Hf2Co2Al (space group Cmmm) | r²SCAN | mean Bader basin volume (Hf) 14.9 Å³ | mean Bader basin volume (Co) 18.3 Å³ | mean Bader basin volume (Al) 14.5 Å³
Cu2(AsO4)Cl (space group P21/m) | r2SCAN+U | mean Bader basin volume (Cu) 9.7 Å³ | mean Bader basin volume (As) 7.7 Å³ | mean Bader basin volume (O) 14.7 Å³ | mean Bader basin volume (Cl) 25.2 Å³
BaMg2Pd3 (space group P6/mmm) | r²SCAN | mean Bader basin volume (Ba) 26.8 Å³ | mean Bader basin volume (Mg) 6.6 Å³ | mean Bader basin volume (Pd) 28.2 Å³
Y2Au4Zn3In (space group P-4m2) | r²SCAN | mean Bader basin volume (Y) 16.7 Å³ | mean Bader basin volume (Au) 25.5 Å³ | mean Bader basin volume (Zn) 15.0 Å³ | mean Bader basin volume (In) 20.0 Å³
Na5Ho4Si4O16F (space group I-4) | r²SCAN | mean Bader basin volume (Na) 8.4 Å³ | mean Bader basin volume (Ho) 12.4 Å³ | mean Bader basin volume (Si) 2.7 Å³ | mean Bader basin volume (O) 15.1 Å³ | mean Bader basin volume (F) 11.4 Å³
Hf2ZrCu (space group P4/mmm) | r²SCAN | mean Bader basin volume (Hf) 20.3 Å³ | mean Bader basin volume (Zr) 19.3 Å³ | mean Bader basin volume (Cu) 18.9 Å³
Sr2AgIn3Al4 (space group P-4m2) | r²SCAN | mean Bader basin volume (Sr) 20.5 Å³ | mean Bader basin volume (Ag) 27.5 Å³ | mean Bader basin volume (In) 33.2 Å³ | mean Bader basin volume (Al) 18.6 Å³
Cs2CdP2O7 (space group Pnma) | r²SCAN | mean Bader basin volume (Cs) 37.1 Å³ | mean Bader basin volume (Cd) 16.4 Å³ | mean Bader basin volume (P) 2.9 Å³ | mean Bader basin volume (O) 17.6 Å³
Y8Ru3Pt2 (space group Cmmm) | r²SCAN | mean Bader basin volume (Y) 17.7 Å³ | mean Bader basin volume (Ru) 32.3 Å³ | mean Bader basin volume (Pt) 39.7 Å³
Ba2Pt4CuGa3 (space group P-4m2) | r²SCAN | mean Bader basin volume (Ba) 23.6 Å³ | mean Bader basin volume (Pt) 25.0 Å³ | mean Bader basin volume (Cu) 14.5 Å³ | mean Bader basin volume (Ga) 14.7 Å³
Ca6P3N (space group R-3) | r2SCAN+rVV10 | mean Bader basin volume (Ca) 15.6 Å³ | mean Bader basin volume (P) 46.9 Å³ | mean Bader basin volume (N) 24.1 Å³
TlBr5 (space group Cm) | r2SCAN+rVV10 | mean Bader basin volume (Tl) 31.4 Å³ | mean Bader basin volume (Br) 33.9 Å³
Rb2ZnO2 (space group P21/c) | r²SCAN | mean Bader basin volume (Rb) 27.2 Å³ | mean Bader basin volume (Zn) 13.5 Å³ | mean Bader basin volume (O) 18.5 Å³
MgMnPd6 (space group P4/mmm) | r²SCAN | mean Bader basin volume (Mg) 5.4 Å³ | mean Bader basin volume (Mn) 10.8 Å³ | mean Bader basin volume (Pd) 17.3 Å³
RuZn8 (space group I4/mmm) | r²SCAN | mean Bader basin volume (Ru) 17.7 Å³ | mean Bader basin volume (Zn) 13.3 Å³
TaNi2P (space group Pnma) | r²SCAN | mean Bader basin volume (Ta) 12.8 Å³ | mean Bader basin volume (Ni) 11.0 Å³ | mean Bader basin volume (P) 13.9 Å³